{"compound": "a-InZnO (In:Zn = 1:2)", "system": "O atom (bonded to 1 In and 3 Zn at 1.91 to 2.08 Å), defect-free, melt-quenched sample 3", "method": "r2SCAN with semicore states", "remark": "such values missed their lab check; a learned potential made the glass", "quadrupole coupling C_Q of ¹⁷O [MHz]": 2.82}
{"compound": "In-Ga-Zn oxide (amorphous, 2:3:1 metal atomic ratio)", "system": "O atom (of a hydroxyl; neighbours Ga at 1.90 Å (which has 4 O), In at 2.24 Å (6 O), In at 2.57 Å (4 O); H at 0.989 Å; 0.99 Å from the defect) at interstitial H (charge -1; as a hydroxyl; nearest metals Ga at 2.4 Å, Ga at 2.8 Å, Zn at 2.8 Å, In at 2.9 Å and In at 3.1 Å)", "method": "DFT (r2SCAN)", "remark": "such values missed their lab check; a learned potential made the glass; it may ionize in a larger cell; metals trap two of the electrons, and in HSE06 such forms are almost never as stable as charge +1; includes a lasting rearrangement of the glass", "quadrupole coupling C_Q of ¹⁷O [MHz]": 5.59, "field-gradient asymmetry η": 0.77}
{"compound": "a-InGaO (In:Ga = 3:1)", "system": "O atom (bonded to 3 In and 1 Ga; 3.30 Å from the defect) at an O vacancy holding two H (charge +2; as one H on metal and a hydroxyl; the missing O was bonded to 3 In and 1 Ga; nearest metals In at 2.1 Å, Ga at 2.2 Å, In at 2.2 Å, In at 2.5 Å and In at 3.4 Å)", "method": "DFT (r2SCAN)", "remark": "such values missed their lab check; a learned potential made the glass", "quadrupole coupling C_Q of ¹⁷O [MHz]": -3.16, "field-gradient asymmetry η": 0.78}
{"compound": "a-InGaO (In:Ga = 1:5)", "system": "O atom (bonded to 3 In and 1 Ga; 3.18 Å from the defect) at an O vacancy holding two H (charge +2; as one H on metal and a hydroxyl; the missing O was bonded to 3 Ga; nearest metals Ga at 1.9 Å, Ga at 2.2 Å, Ga at 2.3 Å, In at 3.5 Å and Ga at 3.7 Å)", "method": "DFT (r2SCAN)", "remark": "such values missed their lab check; a learned potential made the glass", "quadrupole coupling C_Q of ¹⁷O [MHz]": -2.32, "field-gradient asymmetry η": 0.54}
{"compound": "a-InGaO (In:Ga = 2:1)", "system": "O atom (bonded to 1 In and 2 Ga at 1.88 to 2.12 Å), defect-free, melt-quenched sample 7", "method": "LAK on r2SCAN geometries", "remark": "such values missed their lab check; a learned potential made the glass", "quadrupole coupling C_Q of ¹⁷O [MHz]": 3.59}
{"compound": "amorphous In-Ga-Zn oxide (In:Ga:Zn = 1:3:6)", "system": "O atom (bonded to 4 Zn; 2.70 Å from the defect) at interstitial H (charge -1; as H on metal; nearest metals Zn at 1.7 Å, Zn at 1.7 Å, Zn at 3.1 Å, Zn at 3.1 Å and Zn at 3.3 Å)", "method": "HSE06 on r2SCAN geometries", "remark": "such values missed their lab check; a learned potential made the glass; usually not the lowest form at this charge", "quadrupole coupling C_Q of ¹⁷O [MHz]": 2.40}
{"compound": "In-Ga-Zn oxide (amorphous, 2:1:3 metal atomic ratio)", "system": "O atom (bonded to 3 In and 1 Zn; 3.26 Å from the defect) at an O vacancy holding one H (charge +1; as H on metal; the missing O was bonded to 2 In and 1 Ga; nearest metals In at 2.1 Å, In at 2.3 Å, Ga at 2.7 Å, Zn at 3.0 Å and Ga at 3.2 Å)", "method": "DFT (r2SCAN)", "remark": "such values missed their lab check; a learned potential made the glass; includes a lasting rearrangement of the glass", "quadrupole coupling C_Q of ¹⁷O [MHz]": -3.27, "field-gradient asymmetry η": 0.28}
{"compound": "amorphous Ga-Zn oxide (Ga:Zn = 1:5)", "system": "O atom (bonded to 1 Ga and 3 Zn; 2.55 Å from the defect) at an O vacancy with one H 2.6 Å away (charge -1; as H on metal; the missing O was bonded to 1 Ga and 2 Zn; the metals nearest to the vacant site are Zn at 1.4 Å, Zn at 1.5 Å, Zn at 1.8 Å, Ga at 2.5 Å and Zn at 2.9 Å)", "method": "DFT (r2SCAN)", "remark": "such values missed their lab check; a learned potential made the glass; it may ionize in a larger cell; metals trap two of the electrons, and in HSE06 such forms are almost never as stable as charge +1", "quadrupole coupling C_Q of ¹⁷O [MHz]": -3.07, "field-gradient asymmetry η": 0.78}
{"compound": "amorphous Ga2O3", "system": "O atom (bonded to 3 Ga at 1.82 to 2.09 Å) (the lower in coupling of 2 such), defect-free, melt-quenched sample 6", "method": "r2SCAN with semicore states", "remark": "such values missed their lab check; a learned potential made the glass", "quadrupole coupling C_Q of ¹⁷O [MHz]": 4.41}
{"compound": "amorphous Ga-Zn oxide (Ga:Zn = 2:1)", "system": "O atom (bonded to 3 Ga at 1.87 to 1.95 Å), defect-free, quenched sample 4", "method": "LAK on r2SCAN geometries", "remark": "such values missed their lab check; a learned potential made the glass", "quadrupole coupling C_Q of ¹⁷O [MHz]": 6.04}
{"compound": "a-InZnO (In:Zn = 2:1)", "system": "O atom (bonded to 3 In and 1 Zn; 2.91 Å from the defect) at an O vacancy holding one H (charge +1; as H on metal; the missing O was bonded to 3 In and 1 Zn; nearest metals In at 2.1 Å, In at 2.2 Å, In at 2.5 Å, Zn at 2.7 Å and In at 3.6 Å)", "method": "HSE06 on r2SCAN geometries", "remark": "such values missed their lab check; a learned potential made the glass; includes a lasting rearrangement of the glass; the sign means little, as η is near 1", "quadrupole coupling C_Q of ¹⁷O [MHz]": -2.63}
{"compound": "amorphous In-Zn oxide (In:Zn = 1:1)", "system": "O atom (bonded to 3 In and 1 Zn; 3.17 Å from the defect) at an O vacancy holding two H (charge +2; as one H on metal and a hydroxyl; the missing O was bonded to 3 In and 1 Zn; nearest metals Zn at 1.8 Å, In at 2.2 Å, In at 2.3 Å, In at 2.8 Å and In at 3.0 Å)", "method": "HSE06 on r2SCAN geometries", "remark": "such values missed their lab check; a learned potential made the glass; the sign means little, as η is near 1", "quadrupole coupling C_Q of ¹⁷O [MHz]": 2.14}
{"compound": "amorphous In-Ga-Zn oxide (In:Ga:Zn = 4:1:1)", "system": "O atom (bonded to 2 In and 1 Zn; 3.69 Å from the defect) at interstitial H (charge -1; as a hydroxyl; nearest metals In at 2.5 Å, In at 2.7 Å, In at 2.8 Å, In at 3.2 Å and In at 3.3 Å)", "method": "HSE06 on r2SCAN geometries", "remark": "such values missed their lab check; a learned potential made the glass; metals trap two of the electrons, and in HSE06 such forms are almost never as stable as charge +1; includes a lasting rearrangement of the glass; the sign means little, as η is near 1", "quadrupole coupling C_Q of ¹⁷O [MHz]": -5.14}
{"compound": "a-InGaO (In:Ga = 1:2)", "system": "O atom (bonded to 2 In and 1 Ga; to 3 In and 1 Ga without the defect; 2.55 Å from the defect) at an O vacancy (charge +2; the missing O was bonded to 3 In and 1 Ga; nearest metals In at 2.3 Å, In at 2.3 Å, Ga at 2.5 Å, In at 2.9 Å and Ga at 3.6 Å)", "method": "HSE06 on r2SCAN geometries", "remark": "such values missed their lab check; a learned potential made the glass; includes a lasting rearrangement of the glass", "quadrupole coupling C_Q of ¹⁷O [MHz]": 6.10}
{"compound": "In-Ga-Zn oxide (amorphous, 3:1:1 metal atomic ratio)", "system": "O atom (bonded to 2 In, 1 Ga and 1 Zn; 2.55 Å from the defect) at an O vacancy with one H 2.9 Å away (charge -1; as H on metal; the missing O was bonded to 2 In, 1 Ga and 1 Zn; the metals nearest to the vacant site are Ga at 1.4 Å, In at 2.0 Å, In at 2.2 Å, Zn at 2.4 Å and Ga at 3.2 Å)", "method": "HSE06 on r2SCAN geometries", "remark": "such values missed their lab check; a learned potential made the glass; the structure isn't a minimum in HSE06; it may ionize in a larger cell; metals trap two of the electrons, and in HSE06 such forms are almost never as stable as charge +1", "quadrupole coupling C_Q of ¹⁷O [MHz]": 2.44}
{"compound": "In-Ga-Zn oxide (amorphous, 3:1:2 metal atomic ratio)", "system": "O atom (bonded to 1 In, 1 Ga and 1 Zn; to 1 In, 1 Ga and 2 Zn without the defect; 4.00 Å from the defect) at interstitial H (charge -1; as a hydroxyl; nearest metals Ga at 2.3 Å, Zn at 2.5 Å, In at 2.6 Å, In at 2.8 Å and Zn at 2.8 Å)", "method": "HSE06 on r2SCAN geometries", "remark": "such values missed their lab check; a learned potential made the glass; it may ionize in a larger cell; metals trap two of the electrons, and in HSE06 such forms are almost never as stable as charge +1", "quadrupole coupling C_Q of ¹⁷O [MHz]": 4.92}
{"compound": "In-Ga-Zn oxide (amorphous, 1:4:1 metal atomic ratio)", "system": "O atom (bonded to 2 In and 1 Ga; 3.60 Å from the defect) at interstitial H (charge -1; as a hydroxyl; nearest metals In at 2.4 Å, Ga at 2.5 Å, Ga at 2.7 Å, In at 2.8 Å and In at 2.8 Å)", "method": "HSE06 on r2SCAN geometries", "remark": "such values missed their lab check; a learned potential made the glass; metals trap two of the electrons, and in HSE06 such forms are almost never as stable as charge +1; includes a lasting rearrangement of the glass", "quadrupole coupling C_Q of ¹⁷O [MHz]": 7.03}
{"compound": "amorphous In-Ga-Zn oxide (In:Ga:Zn = 2:1:1)", "system": "O atom (bonded to 1 In and 1 Ga at 1.81 to 2.08 Å), defect-free, quenched sample 8", "method": "r2SCAN with semicore states", "remark": "such values missed their lab check; a learned potential made the glass; the sign means little, as η is near 1", "quadrupole coupling C_Q of ¹⁷O [MHz]": 4.16}
{"compound": "a-InGaO (In:Ga = 1:1)", "system": "O atom (bonded to 4 In; to 3 In without the defect; 2.80 Å from the defect) at an O vacancy holding one H (charge +1; as H on metal; the missing O was bonded to 3 In and 1 Ga; nearest metals In at 2.5 Å, In at 2.5 Å, In at 2.7 Å, Ga at 2.7 Å and In at 3.0 Å)", "method": "DFT (r2SCAN)", "remark": "such values missed their lab check; a learned potential made the glass; includes a lasting rearrangement of the glass; the sign means little, as η is near 1", "quadrupole coupling C_Q of ¹⁷O [MHz]": -2.62, "field-gradient asymmetry η": 0.91}
{"compound": "a-InZnO (In:Zn = 1:5)", "system": "O atom (bonded to 1 In and 3 Zn; to 1 In and 4 Zn without the defect; 2.87 Å from the defect) at an O vacancy holding one H (charge +1; as H on metal; the missing O was bonded to 1 In and 3 Zn; nearest metals Zn at 2.0 Å, Zn at 2.2 Å, In at 2.6 Å, Zn at 2.7 Å and Zn at 3.2 Å)", "method": "DFT (r2SCAN)", "remark": "such values missed their lab check; a learned potential made the glass", "quadrupole coupling C_Q of ¹⁷O [MHz]": -4.27, "field-gradient asymmetry η": 0.14}
{"compound": "amorphous In-Ga-Zn oxide (In:Ga:Zn = 5:1:3)", "system": "O atom (bonded to 2 In and 1 Ga; to 3 In and 1 Ga without the defect; 2.78 Å from the defect) at an O vacancy with one H 2.5 Å away (charge -1; as H on metal; the missing O was bonded to 3 In and 1 Zn; the metals nearest to the vacant site are In at 1.6 Å, In at 1.8 Å, Zn at 2.7 Å, In at 2.7 Å and In at 3.3 Å)", "method": "HSE06 on r2SCAN geometries", "remark": "such values missed their lab check; a learned potential made the glass; metals trap two of the electrons, and in HSE06 such forms are almost never as stable as charge +1", "quadrupole coupling C_Q of ¹⁷O [MHz]": 5.19}
{"compound": "In-Ga-Zn oxide (amorphous, 1:2:1 metal atomic ratio)", "system": "O atom (neighbours Ga at 1.85 Å (which has 4 O), In at 2.12 Å (5 O), In at 2.12 Å (4 O); 3.14 Å from the defect) at an O vacancy holding one H (charge +1; as H on metal; the missing O was bonded to 2 In and 1 Ga; nearest metals Ga at 1.9 Å, In at 2.3 Å, In at 2.3 Å, Zn at 3.0 Å and In at 3.7 Å)", "method": "LAK on r2SCAN geometries", "remark": "such values missed their lab check; a learned potential made the glass", "quadrupole coupling C_Q of ¹⁷O [MHz]": 5.96, "field-gradient asymmetry η": 0.18}
{"compound": "amorphous In-Zn oxide (In:Zn = 1:3)", "system": "O atom (bonded to 2 In and 2 Zn; 3.92 Å from the defect) at an O vacancy holding one H (charge -1; as H on metal; the missing O was bonded to 3 In and 1 Zn; nearest metals In at 1.6 Å, In at 2.0 Å, Zn at 2.3 Å, In at 2.7 Å and In at 3.6 Å)", "method": "HSE06 on r2SCAN geometries", "remark": "such values missed their lab check; a learned potential made the glass; it may ionize in a larger cell; metals trap two of the electrons, and in HSE06 such forms are almost never as stable as charge +1", "quadrupole coupling C_Q of ¹⁷O [MHz]": -1.71}
{"compound": "In-Ga-Zn oxide (amorphous, 1:1:2 metal atomic ratio)", "system": "O atom (bonded to 2 In and 2 Zn; 2.74 Å from the defect) at an O vacancy with one H 3.1 Å away (charge -1; as H on metal; the missing O was bonded to 1 In, 1 Ga and 2 Zn; the metals nearest to the vacant site are In at 1.7 Å, In at 2.1 Å, Zn at 2.2 Å, Ga at 2.7 Å and Zn at 3.2 Å)", "method": "DFT (r2SCAN)", "remark": "such values missed their lab check; a learned potential made the glass; metals trap two of the electrons, and in HSE06 such forms are almost never as stable as charge +1; includes a lasting rearrangement of the glass", "quadrupole coupling C_Q of ¹⁷O [MHz]": -2.75, "field-gradient asymmetry η": 0.56}
{"compound": "a-GaZnO (Ga:Zn = 1:2)", "system": "O atom (bonded to 2 Ga and 1 Zn; 3.58 Å from the defect) at an O vacancy holding one H (charge +1; as H on metal; the missing O was bonded to 1 Ga and 2 Zn; nearest metals Ga at 1.7 Å, Zn at 1.9 Å, Zn at 3.3 Å, Zn at 3.3 Å and Ga at 3.3 Å)", "method": "HSE06 on r2SCAN geometries", "remark": "such values missed their lab check; a learned potential made the glass", "quadrupole coupling C_Q of ¹⁷O [MHz]": 5.02}
{"compound": "In-Ga-Zn oxide (amorphous, 1:3:2 metal atomic ratio)", "system": "O atom (bonded to 2 Ga and 1 Zn; 2.55 Å from the defect) (the higher in coupling of 2 such) at interstitial H (charge -1; as H on metal; nearest metals Ga at 1.8 Å, In at 2.1 Å, Ga at 2.5 Å, Zn at 2.6 Å and Ga at 2.6 Å)", "method": "HSE06 on r2SCAN geometries", "remark": "such values missed their lab check; a learned potential made the glass; usually not the lowest form at this charge", "quadrupole coupling C_Q of ¹⁷O [MHz]": 6.00}
{"compound": "In-Ga-Zn oxide (amorphous, 2:1:2 metal atomic ratio)", "system": "O atom (bonded to 2 Ga and 2 Zn at 1.91 to 2.25 Å), defect-free, melt-quenched sample 6", "method": "LAK on r2SCAN geometries", "remark": "such values missed their lab check; a learned potential made the glass; the sign means little, as η is near 1", "quadrupole coupling C_Q of ¹⁷O [MHz]": 2.98}
{"compound": "amorphous InGaZnO4", "system": "O atom (bonded to 3 In and 1 Ga; 2.71 Å from the defect) at an O vacancy with one H 3.5 Å away (charge -1; as H on metal; the missing O was bonded to 3 In and 1 Ga; the metals nearest to the vacant site are In at 1.6 Å, In at 1.8 Å, In at 2.2 Å, Zn at 3.5 Å and Ga at 3.6 Å)", "method": "HSE06 on r2SCAN geometries", "remark": "such values missed their lab check; a learned potential made the glass; metals trap two of the electrons, and in HSE06 such forms are almost never as stable as charge +1", "quadrupole coupling C_Q of ¹⁷O [MHz]": 5.23}
{"compound": "In-Ga-Zn oxide (amorphous, 3:2:1 metal atomic ratio)", "system": "O atom (bonded to 3 In and 1 Zn at 1.96 to 2.24 Å), defect-free, melt-quenched sample 6", "method": "r2SCAN with semicore states", "remark": "such values missed their lab check; a learned potential made the glass", "quadrupole coupling C_Q of ¹⁷O [MHz]": -2.04}
{"compound": "amorphous In-Ga-Zn oxide (In:Ga:Zn = 4:2:3)", "system": "O atom (bonded to 3 In and 1 Zn; 2.58 Å from the defect) at an O vacancy holding one H (charge -1; as H on metal; the missing O was bonded to 1 In, 1 Ga and 2 Zn; nearest metals Zn at 1.6 Å, Ga at 1.7 Å, Zn at 2.0 Å, In at 2.6 Å and Zn at 3.2 Å)", "method": "LAK on r2SCAN geometries", "remark": "such values missed their lab check; a learned potential made the glass; it may ionize in a larger cell; metals trap two of the electrons, and in HSE06 such forms are almost never as stable as charge +1", "quadrupole coupling C_Q of ¹⁷O [MHz]": -2.42}
{"compound": "a-GaZnO (Ga:Zn = 5:1)", "system": "O atom (bonded to 2 Ga and 1 Zn; 3.20 Å from the defect) at an O vacancy (charge 0; the missing O was bonded to 1 Ga and 2 Zn; nearest metals Ga at 1.5 Å, Zn at 1.6 Å, Zn at 2.5 Å, Ga at 3.2 Å and Ga at 3.5 Å)", "method": "LAK on r2SCAN geometries", "remark": "such values missed their lab check; a learned potential made the glass", "quadrupole coupling C_Q of ¹⁷O [MHz]": 5.41}
{"compound": "a-GaZnO (Ga:Zn = 1:1)", "system": "O atom (bonded to 3 Ga; 3.90 Å from the defect) at interstitial H (charge -1; as a hydroxyl; nearest metals Zn at 2.4 Å, Ga at 2.4 Å, Zn at 2.4 Å, Zn at 2.6 Å and Ga at 3.2 Å)", "method": "LAK on r2SCAN geometries", "remark": "such values missed their lab check; a learned potential made the glass; metals trap two of the electrons; includes a lasting rearrangement of the glass", "quadrupole coupling C_Q of ¹⁷O [MHz]": 4.86}